paired Al_Zr and V_O at the 180° DW on (100) in o-ZrO2 (Pca2_1), same tetragonal distortion in both domains, no polar-layer offset, q = +1, complex at nonpolar parent coordinates (0, 0, 0) and (0.25, -0.25, 0.25), 3-coordinate O site, 51 Å² of DW per complex, DW motion without O leaving its cation tetrahedron | r2SCAN on r2SCAN+rVV10 geometries (remark: not checked against measurements; depends on the cell's width) | barrier to domain-wall motion in the defect-free reference, same wall area 0.182 eV
amorphous InGaZnO4 generated with a cooling rate of 270 K/ps, O atom (bonded to 1 In and 2 Ga; 1.90 Å from the defect) at an O vacancy holding one H (charge +1; as H on metal; the missing O was bonded to 2 In and 1 Ga; nearest metals Ga at 1.5 Å, In at 2.2 Å, In at 2.7 Å, Ga at 3.5 Å and Ga at 3.6 Å) | LAK on r2SCAN geometries (remark: such values missed their lab check; a learned potential made the glass) | C_Q (e²qQ/h) of ¹⁷O 4.98 MHz
wurtzite Al0.67Sc0.33N with oxygen substituted on 12.5% of anion sites and a compensating cation-vacancy concentration of 4.17% of cation sites, fully relaxed, single Al30Sc16N42O6 SQS | r2SCAN+rVV10 (remark: not checked against measurements) | lattice parameter a 3.271 Å | c 4.958 Å
anatase TiO2 with 2 La for Ti and 1 O vacancy in 8 formula units, lowest arrangement found, stress-free, space group P1, the ideal anatase cell's axes a ≤ b | LDA (remark: not checked against measurements; the anatase cell is probably only metastable; the anatase cell is partly reconstructed) | lattice parameter a 3.704 Å | lattice parameter b 3.920 Å | lattice constant c 10.778 Å | V_cell/Z 38.45 Å^3 | greatest deviation of any interaxial angle from 90° 9.3 deg
Ga-doped tetragonal (P42/nmc) ZrO2 with Ga on 12.5% of cation sites and compensating vacancies on 3.12% of O sites, fully relaxed, single Zr28Ga4O62 SQS | PBEsol (remark: not checked against measurements; the tetragonal cell is distorted, and is tetragonal only on average) | calculated electronic band gap (counting any defect levels) 3.68 eV
fluorine interstitial (F_i) in a-In-Ga-Zn-O with In:Ga:Zn = 1:3:6, at a site where it rests at charge -1 as a fluoride ion, with F bonded to Zn at 2.07 Å, Ga at 2.17 Å, In at 2.26 Å, Zn at 2.27 Å, Fermi level at the conduction band minimum, against ½F2 | HISS (remark: a learned potential made the glass; not checked against measurements; one site in one model) | E_form, charge state -1 -3.83 eV
the gas-phase dissociative electron attachment e⁻ + SiEtF3 → SiF3⁻ + C2H5 | r2SCAN-D4//ωB97X-D3(BJ) (remark: not checked against measurements) | thermodynamic energy threshold E_thr at 0 K 1.67 eV
clean (110) surface of tungsten, C atom (bonded to 3 H and Si; one of 3 alike) of intact adsorbed SiMe3(OMe), coverage 0.88 × 10¹⁴ cm⁻² | r2SCAN on r2SCAN+rVV10 geometries (remark: the hole is probably overscreened in this small cell; a charge-transfer final state, so the main line may lie higher) | net Bader charge of the core-ionized carbon atom, core-hole charge included -1.42 e | number of electrons gained by the adsorbate on core-hole formation from Bader analysis, which overestimates the charge transfer 0.49
2H-MoS2 in P63/mmc, #194, germanium on the molybdenum site (GeMo) | r2SCAN+rVV10 (remark: the spin is unsure) | unpaired electron count at charge -1 1 | unpaired electron count at charge -2 0.0 | μ_Ge in the PAW sphere at defect charge state q = -1 0.01 μB
saddle-point configuration for an inward H hop at the Mo(110) surface, weakest-bound atom of a 14.3 atoms/nm² H adlayer (8 per supercell), between its preferred adsorption site and its preferred subsurface site in the top 2.15 Å, others still adsorbed | rev-vdW-DF2 (remark: rough, as the saddle is mainly a motion of other atoms; the saddle leads to a state with another adatom moved) | lower frequency of the two H modes orthogonal to the reaction coordinate in a rigid host 1022 cm^-1 | vibrational wavenumber of H in the frozen host (upper of two modes normal to the path) 1834 cm^-1
m-ZrO2 (100) slab in vacuum (P21/c, 6 cation layers), NH3 adsorbed on both faces, 2 per 28 Å² on each | r2SCAN+rVV10 (remark: not checked against measurements) | surface stress f along the 5.23 Å cell axis (f > 0 for tension) -0.36 N/m | surface stress τ transverse to the 5.23 Å unit-cell edge (τ > 0 tensile) 0.34 N/m | abs. shear surface stress (along the 5.23 Å cell axis) 0.00 N/m
Si–O scission by 2 HF(aq) in the Si(OSiH3)2(OH)-OSiH3 cluster representing SiO2, reactants plus 3 explicit H2O, preformed etchant complex conc. 1 M, associative mechanism | r2SCAN-D4/SMD//B3LYP-D4 (remark: this method missed its lab check; the change with temperature is unreliable) | log10 of the per-bond transition state theory rate in s⁻¹ at 80 °C with 1 M preformed etchant complex 2.5